| Formula | Space group | Case | Theory | Mean density of states in a window of roughly ±0.4 eV centred on EF [states/eV per atom] |
|---|---|---|---|---|
| YMg2B6 | P2/m | Lu-for-Y substitution (Lu_Y), 1 in 4 | optB88-vdW | 0.190 |
| Ga2BaH2 | P-3m1 | Al-for-Ga substitution (Al_Ga), 1 in 12 | PBEsol | 0.070 |
| ordered Zr0.5Ti0.5N | R-3m | Hf-for-Ti substitution (Hf_Ti), 12.5% Hf | r²SCAN | 0.361 |
| GeSi2C2Sn | I-4m2 | - | rSCAN | 0.088 |